First-principles data

According to r2SCAN+rVV10, SiBi4Se7 [P-3m1] (-3% biaxial strain in the (0001) plane) has a strain energy Es of 15.26 meV per atom and an average in-plane stress (tensile positive) of -3.043 GPa.
At the PET-OMat-S+D3(BJ) (machine-learned potential) level, Ga5Al3TeSe7 [P3m1] (-0.75% biaxial strain in the (0001) plane) shows a strain energy Es of 0.935 meV per atom and an average in-plane stress (tensile positive) of -0.813 GPa.
At the PET-OMat-S (machine-learned potential) level, L12 Co3Al (+3% (001) biaxial strain, out-of-plane dimension fixed) shows a strain energy Es of 21.70 meV per atom and an average in-plane stress (tensile positive) of 9.591 GPa.
At the MACE-MPA-0 (machine-learned potential) level, MnCoFe2 [P4/mmm] (+0.75% uniaxial strain along [001]) shows a strain energy Es of 0.232 meV per atom and a longitudinal stress in uniaxial tension (+) or compression (−) of 0.836 GPa.
According to PET-OMat-S (machine-learned potential), orthorhombic PbZr3C [Cmcm] (biaxially strained by +1.6% in the (010) plane) has a strain energy Es of 4.971 meV per atom and an average in-plane stress (tensile positive) of 2.545 GPa.
At the rigid-ion Morse (force field) level, MgAl2O4 [Cmcm] (+1.2% biaxial strain in the (001) plane) shows a strain energy Es of 3.441 meV per atom and an average in-plane stress (tensile positive) of 5.285 GPa.
At the PET-OMAD-S+D3(BJ) (machine-learned potential) level, 2H-NiBaO3 (biaxially strained by -2% in the (11-20) plane) shows a strain energy Es of 6.977 meV per atom and an average in-plane stress (tensile positive) of -4.636 GPa.
According to DFT-PBEsol, tetragonal CuRuCaSi2 [I-4m2] (biaxially strained by -1.5% in the (001) plane) (remark: doubtful) has a strain energy Es of 3.487 meV per atom.
According to DFT (r2SCAN), Hf2Ti2MoIr3 [I-4m2] (-0.5% biaxial strain in the (001) plane) has a strain energy Es of 1.213 meV per atom and an average in-plane stress (tensile positive) of -2.072 GPa.
At the CHGNet 0.3.0 (machine-learned potential) level, trigonal Al2TiSr3O9 [P-3m1] ([0001] axis strained uniaxially by +1%) shows a strain energy Es of 0.648 meV per atom and a longitudinal stress in uniaxial tension (+) or compression (−) of 1.827 GPa.
According to MACE-MPA-0 (machine-learned potential), rhombohedral Nb2LiKS6 [R3] (biaxially strained by +3% in the (10-10) plane) has a strain energy Es of 6.131 meV per atom and an average in-plane stress (tensile positive) of 1.160 GPa.
At the DFT (r2SCAN) level, hafnon (HfSiO4) (+1% (001) biaxial strain, out-of-plane dimension fixed) shows a strain energy Es of 3.036 meV per atom and an average in-plane stress (tensile positive) of 4.990 GPa.
At the TPSS level, tetragonal InCuBa2O3S [P4/nmm] (+4.5% [110]/[001] shear strain) (remark: doubtful: the cells may differ in a second way, such as a distortion that only some of them made, so their differences needn't come from the stated change) shows a strain energy Es of 4.917 meV per atom.
According to EAM (force field), A15 AuTa3 [Pm-3n] ([110] axis strained uniaxially by -2.4%) has a strain energy Es of 3.783 meV per atom and a longitudinal stress in uniaxial tension (+) or compression (−) of -2.587 GPa.
At the SevenNet-l3i5 (machine-learned potential) level, orthorhombic CuZn7 [Fmmm] (biaxially strained by -3% in the (010) plane) shows a strain energy Es of 6.544 meV per atom and an average in-plane stress (tensile positive) of -2.557 GPa.
At the DFT-PBEsol level, BaIrPtO6 [P312] (+1% biaxial strain in the (0001) plane) (remark: doubtful) shows a strain energy Es of 2.054 meV per atom and an average in-plane stress (tensile positive) of 2.351 GPa.
According to PET-OMat-S (machine-learned potential), Z phase (CrNbN) (biaxially strained by +0.8% in the (100) plane) has a strain energy Es of 1.815 meV per atom and an average in-plane stress (tensile positive) of 3.067 GPa.
At the SevenNet-l3i5 (machine-learned potential) level, AlV2C MAX phase (biaxially strained by +2.25% in the (10-10) plane) shows a strain energy Es of 9.185 meV per atom and an average in-plane stress (tensile positive) of 5.326 GPa.
At the DFT-PBEsol level, Pb4Cd2TeSSe4 [C2] (-0.8% biaxial strain in the (100) plane) shows a strain energy Es of 0.829 meV per atom and an average in-plane stress (tensile positive) of -0.577 GPa.
According to PET-OMAD-S (machine-learned potential), orthorhombic Pb2IrCa [Cmcm] (+2% (001) biaxial strain, out-of-plane dimension fixed) has a strain energy Es of 8.151 meV per atom and an average in-plane stress (tensile positive) of 2.610 GPa.
According to MACE-MPA-0 (machine-learned potential), cubic IrNb3 [Pm-3n] (+2.4% (111) biaxial strain, out-of-plane dimension fixed) has a strain energy Es of 26.79 meV per atom and an average in-plane stress (tensile positive) of 9.830 GPa.
At the PET-OMat-S (machine-learned potential) level, tetragonal CdSe [P42/mnm] (biaxially strained by +3% in the (100) plane) shows a strain energy Es of 8.713 meV per atom and an average in-plane stress (tensile positive) of 1.555 GPa.
According to SevenNet-0 (machine-learned potential), TiCo7 [Fm-3m] (-2.25% biaxial strain in the (001) plane) has a strain energy Es of 6.875 meV per atom and an average in-plane stress (tensile positive) of -4.657 GPa.
According to MACE-MPA-0 (machine-learned potential), orthorhombic PdVTa4 [Amm2] (+3% axial strain along [100] at fixed cross-section) has a strain energy Es of 11.12 meV per atom and a longitudinal stress in uniaxial tension (+) or compression (−) of 6.812 GPa.